| Formula | Case | Functional | Remark | Quadrupole coupling C_Q of ¹⁷O [MHz] |
|---|---|---|---|---|
| a-InGaZnO4 at a low density of 5.53 g/cm³ | O atom (bonded to 2 In and 2 Zn at 2.04 to 2.21 Å), defect-free, melt-quenched sample 2 | r2SCAN with semicore states | such values missed their lab check; a learned potential made the glass | 0.91 |